Calculated properties

Task: estimate the DFT-PBEsol result for a substitutional lead impurity at the aluminum site (site 1 of 3) in Ga$_{3}$Al$_{3}$AsP$_{5}$ (P1) (1 in 9) (remark: doubtful: the moment doesn't fit the electron count, so bands are partly filled on this k-mesh).
Answer: computed largest gap near E$_{F}$ 1.060 eV and computed highest occupied to lowest unoccupied eigenvalue gap 0.000 eV

Q: What does DFT (LDA) give for a substitutional indium impurity at the aluminum site in CuGaAl$_{4}$O$_{8}$ (F$\bar{4}$3m) (1 in 8)?
A: The density of states N(E) averaged over approximately E$_{F}$ ± 0.4 eV is 0.054 states/eV per atom.

Q: What does DFT (LDA) give for a sheet of Cr4S3OBr4 (remark: doubtful)?
A: The E$_{vac}$ − E$_{CBM}$ is 5.18 eV.

Q: What does DFT-PBEsol give for a substitutional lead impurity at the scandium site in Sc$_{2}$AlN$_{3}$ (Immm) (1 in 10)?
A: The energy of substitution is 7.64 eV.